{"formula": "reaction HCOOH* → COOH* + H* on Ru(101̄5) precovered with 0.6 p-cymene per nm²", "case": "1.69 nm² cell, cymene: p-cymene", "xc": "rev-vdW-DF2", "remark": "the search may have missed a lower arrangement of the layer", "carbon-hydrogen distance in the activated complex (bond being broken) [Å]": 1.19, "imaginary frequency of the transition state (magnitude, rigid slab) [1/cm]": 267, "net Bader charge of the adsorbate at the transition state [e]": -0.48, "zero-point energy contribution to the forward activation barrier [eV]": -0.08}
{"formula": "the reaction Rh(acac)(cod)* → Rh(CH3C(O)CHC(CH2)O)(cod)* + H* on Rh(111) precovered with 7.6 O per nm²", "case": "1.57 nm² cell, acac: acetylacetonate, cod: 1,5-cyclooctadiene", "xc": "rev-vdW-DF2", "remark": "the layer has a lower arrangement that the search missed; the layer rearranges into a higher form than its reference, and a lower one may exist; the search may have missed a lower arrangement of the layer", "carbon-hydrogen distance in the activated complex (bond being broken) [Å]": 1.53, "imaginary frequency of the transition state (magnitude, rigid slab) [1/cm]": 874, "net Bader charge of the adsorbate at the transition state [e]": 0.02, "zero-point energy contribution to the forward activation barrier [eV]": -0.14}